Computed values

## Ru3LaGeSi in P6_3/mmc
SevenNet-l3i5 (machine-learned potential) results
remark: doubtful
ΔE relative to the P-6c2 configuration: -18.27 meV atom⁻¹